Simulation summary

hydroxylated α-cristobalite SiO2(101) with 4.9 single silanols per nm², reaction O-Co(C5H5)* + N2H4 → O-Co(NHNH2)* + CpH (co-reactant's ligand exchange; following O-H* + CoCp2 → O-Co(C5H5)* + CpH; the grafted Co is bonded to one O and one OH of the surface), in-plane supercell area 1.63 nm²; transition-state theory on HSE06-D3(BJ)//r2SCAN+rVV10 (remark: r2SCAN+rVV10 missed its lab check on barriers; a lower path may exist; a spin crossing wasn't calculated; the reference surface isn't in its lowest form; this method's largest rise lies between other states); base-10 logarithm of the rate constant (s⁻¹) at 100 °C, with the adsorbed state as the initial state -11.9; base-10 logarithm of the rate constant (s⁻¹) at 200 °C, with the adsorbed state as the initial state -6.7; base-10 logarithm of the rate constant (s⁻¹) at 300 °C, with the adsorbed state as the initial state -3.3; base-10 logarithm of the rate constant (s⁻¹) at 400 °C, with the adsorbed state as the initial state -0.9
TaN (P-62m), interstitial Ni; r2SCAN meta-GGA; q_Bader(Ni) -0.49 e; μ(Ni) 0 μ_B; Ω_rel 13.1 Å^3; minimum Ni-N distance 1.90 Å; minimum Ni-Ta distance 2.14 Å
amorphous Ga-Zn oxide (Ga:Zn = 5:1), Ga atom (neighbours O at 1.80, 1.81 and 1.87 Å; H at 1.67 Å; nearest metal Ga at 2.76 Å; 1.67 Å from the defect) at an O vacancy holding one H (charge +1; as H on metal; the missing O was bonded to 3 Ga; nearest metals Ga at 1.7 Å, Ga at 1.8 Å, Ga at 2.6 Å, Ga at 3.3 Å and Ga at 3.4 Å); HSE06 ΔSCF on r2SCAN geometries (remark: not checked against measurements; a learned potential made the glass; includes a lasting rearrangement of the glass; without the cell's charged background, about 0.2 eV higher per unit of positive charge); Ga 2p chemical shift in binding energy, referenced to the average of all Ga sites in the defect-free film 0.71 eV
Ge, Co on a lattice site (Co_Ge), at the measured lattice, charge -1, spin 1, about C3v symmetry, nucleus: Ge with 4 Ge at 2.44 to 2.46 Å, 3.98 Å from the atom with the most spin, mean of 6 alike; PBEsol on HSE06 geometries (remark: a mean over unlike nuclei or directions; sensitive to the k-mesh; the isotropic part lacks core polarization); a_iso(⁷³Ge) -7.90 MHz; anisotropic ⁷³Ge hyperfine coupling constant b (A∥ = a + 2b) -0.50 MHz
pristine Mo(110) slab, band of the C-H stretch of CH3 bonded to two Mo and Pt (the 2nd highest in wavenumber of 3 such; one mode per cell) at the reacting site after the step Pt(MeCp)Me3 → Pt(MeCp)Me2* + Me*, 1.1 nm² per periodic cell; rev-vdW-DF2 (remark: not checked against measurements; other bonds also changed, which the equation doesn't show; the product may have lower forms); integrated IR absorption intensity per cell, polarised along the surface normal 0.4 km/mol
a-InGaO (In:Ga = 1:2), O atom (of those within 4 Å) whose 1s level changes most at interstitial H (charge -1); HSE06 on r2SCAN geometries (remark: such values missed their lab check; a learned potential made the glass; some sites include a lasting rearrangement of the glass; most sites probably have a lower form); average absolute ¹⁷O quadrupole coupling constant C_Q for 32 sites 4.49 MHz; lowest absolute value of C_Q(¹⁷O) across 32 sites 1.74 MHz; ¹⁷O C_Q magnitude (max of 32 sites) 6.60 MHz; variability (1 SD) in the magnitude of the ¹⁷O QCC (C_Q) across 32 sites 1.47 MHz; average of abs(C_Q) for oxygen-17 over the 3 sites where it is bound to 3 Ga 5.55 MHz; average absolute ¹⁷O quadrupole coupling constant C_Q for the 6 sites where O is bonded to 2 In and 1 Ga 5.20 MHz
RuO2 (P4_2/mnm, #136), bound Ar–vacancy pair, with the vacancy on the O site,; RPBE on rescaled r2SCAN geometries (remark: not checked against measurements; run without spin, though r2SCAN would give the crystal moments; the small cell strains the interstitial, raising its energy); log10 of the vacancy concentration per host atom required to trap 50% of the Ar at 100 °C -62.9; log10 of the vacancy concentration per host atom required to trap 50% of the Ar at 400 °C -34.9; log10 of the vacancy concentration per host atom required to trap 50% of the Ar at 800 °C -21.9
AlN, Al-site Os (Os_Al), N↑ − N↓ equivalent to 1 μB at q = +2 and 0 μB at q = +1; r2SCAN meta-GGA (remark: such values missed their lab check); PL band width W(0 K) for electron capture by the +2 state 0.47 eV